DFT results

formula  case  method  remark  result
Si-doped orthorhombic Pbcn HfO₂ with 6.25% of cation sites doped  clamped to the polar phase's (001) plane at 0% biaxial strain, in its own lowest orientation, one quasi-random Hf30Si2O64 cell  r2SCAN+rVV10  -  effective coordination number of Si 5.9; mean bond length at Si sites 1.851 angstrom; effective coordination number of Hf 5.9; mean bond length at Hf sites 2.098 angstrom; effective coordination number of O 2.8; mean bond length at O sites 2.071 angstrom
monoclinic (P21/c) ZrO2 with Si on 6.25% of the cation sites and uncompensated vacancies on 1.56% of the O sites  stress-free, one quasi-random Zr30Si2O63 cell  r2SCAN+rVV10  -  effective coordination number of Si 3.5; mean bond length at Si sites 1.701 angstrom; effective coordination number of Zr 6.5; mean bond length at Zr sites 2.131 angstrom; effective coordination number of O 3.1; mean bond length at O sites 2.087 angstrom
rutile TiO2 with 1 Si for Ti in 8 formula units  (110) film clamped to the lattice of IrO2, space group Cm  r2SCAN+rVV10  not checked against measurements; for one orientation of the dopants  effective coordination number of Si 4.8; largest silicon shift from the ideal position 0.36 angstrom; largest oxygen shift from the ideal position 0.31 angstrom
monoclinic ZrO₂, space group P21/c, with Si substituted on 6.25% of the cation sublattice  clamped to the polar phase's (001) plane at -3% biaxial strain, in its own lowest orientation, one quasi-random Zr30Si2O64 cell  r2SCAN+rVV10  -  effective coordination number of Si 4.9; mean bond length at Si sites 1.768 angstrom; effective coordination number of Zr 6.3; mean bond length at Zr sites 2.109 angstrom; effective coordination number of O 3.1; mean bond length at O sites 2.071 angstrom
polar orthorhombic Hf₀.₅Zr₀.₅O₂ whose cation sites are 12.5% Al and 6.25% Si, with 3.12% of the O sites vacant to compensate  stress-free, one quasi-random Hf13Zr13Al4Si2O62 cell  r2SCAN+rVV10  the polar phase is strongly distorted  effective coordination number of Si 4.4; mean bond length at Si sites 1.699 angstrom; effective coordination number of O 2.9; mean bond length at O sites 2.032 angstrom
monoclinic (P21/c) HfO2 with Si on 6.25% of the cation sites and Ce on 6.25% of the cation sites  stress-free, one quasi-random Hf28Si2Ce2O64 cell  r2SCAN+rVV10  -  effective coordination number of Si 4.4; mean bond length at Si sites 1.717 angstrom; effective coordination number of Hf 6.4; mean bond length at Hf sites 2.116 angstrom; effective coordination number of Ce 6.4; mean bond length at Ce sites 2.245 angstrom
tetragonal (P42/nmc) ZrO2 with Si on 12.5% of the cation sites  stress-free, one quasi-random Zr28Si4O64 cell  r2SCAN+rVV10  the tetragonal cell is distorted, and is tetragonal only on average  effective coordination number of Si 4.2; mean bond length at Si sites 1.684 angstrom; effective coordination number of Zr 6.4; mean bond length at Zr sites 2.132 angstrom; effective coordination number of O 2.7; mean bond length at O sites 2.016 angstrom
Hf₀.₅Zr₀.₅O₂ in the tetragonal P42/nmc phase with 6.25% silicon substitution on the cation sublattice  clamped to the polar phase's (111) plane at +3% biaxial strain, in its own lowest orientation, one quasi-random Hf15Zr15Si2O64 cell  r2SCAN+rVV10  the tetragonal cell is distorted, and is tetragonal only on average  effective coordination number of Si 4.0; mean bond length at Si sites 1.663 angstrom; effective coordination number of Hf 6.1; mean bond length at Hf sites 2.115 angstrom; effective coordination number of Zr 6.6; mean bond length at Zr sites 2.152 angstrom
polar orthorhombic Hf₀.₅Zr₀.₅O₂ whose cation sites are 12.5% La and 6.25% Si, with 3.12% of the O sites vacant to compensate  stress-free, one quasi-random Hf13Zr13La4Si2O62 cell  r2SCAN+rVV10  -  effective coordination number of Si 4.3; mean bond length at Si sites 1.690 angstrom; effective coordination number of O 2.9; mean bond length at O sites 2.077 angstrom
Si-doped monoclinic ZrO₂ (P21/c) with 3.12% of cation sites doped and uncompensated O vacancies on 3.12% of O sites  stress-free, one quasi-random Zr31SiO62 cell  r2SCAN+rVV10  -  effective coordination number of Si 3.0; mean bond length at Si sites 1.722 angstrom; effective coordination number of Zr 6.5; mean bond length at Zr sites 2.137 angstrom; effective coordination number of O 3.3; mean bond length at O sites 2.122 angstrom
Si-doped orthorhombic Pbcn Hf₀.₅Zr₀.₅O₂ with 12.5% of cation sites doped  stress-free, one quasi-random Hf14Zr14Si4O64 cell  r2SCAN+rVV10  -  effective coordination number of Si 5.5; mean bond length at Si sites 1.792 angstrom; effective coordination number of Hf 5.8; mean bond length at Hf sites 2.085 angstrom; effective coordination number of Zr 6.4; mean bond length at Zr sites 2.134 angstrom
Al,Si-codoped m-Hf₀.₅Zr₀.₅O₂ (P21/c), 6.25% Al and 3.12% Si per cation site, compensating V_O on 1.56% of O sites  stress-free, one quasi-random Zr15Hf14Al2SiO63 cell  r2SCAN+rVV10  -  effective coordination number of Si 4.0; mean bond length at Si sites 1.670 angstrom; effective coordination number of O 3.1; mean bond length at O sites 2.077 angstrom
polar orthorhombic (Pca21) Hf0.5Zr0.5O2 with Si on 6.25% of the cation sites and uncompensated vacancies on 1.56% of the O sites  stress-free, one quasi-random Hf15Zr15Si2O63 cell  r2SCAN+rVV10  -  effective coordination number of Si 4.4; mean bond length at Si sites 1.747 angstrom; effective coordination number of Hf 6.4; mean bond length at Hf sites 2.116 angstrom; effective coordination number of Zr 6.4; mean bond length at Zr sites 2.136 angstrom
Gd,Si-codoped m-Hf₀.₅Zr₀.₅O₂ (P21/c), 12.5% Gd and 6.25% Si per cation site, compensating V_O on 3.12% of O sites  stress-free, one quasi-random Hf13Zr13Gd4Si2O62 cell  r2SCAN+rVV10  -  effective coordination number of Si 4.3; mean bond length at Si sites 1.698 angstrom; effective coordination number of O 3.0; mean bond length at O sites 2.078 angstrom
Hf₀.₅Zr₀.₅O₂ in the tetragonal P42/nmc phase with 9.38% silicon substitution on the cation sublattice  stress-free, one quasi-random Zr15Hf14Si3O64 cell  r2SCAN+rVV10  the tetragonal cell is distorted, and is tetragonal only on average  effective coordination number of Si 4.0; mean bond length at Si sites 1.666 angstrom; effective coordination number of Hf 6.2; mean bond length at Hf sites 2.117 angstrom; effective coordination number of Zr 6.3; mean bond length at Zr sites 2.131 angstrom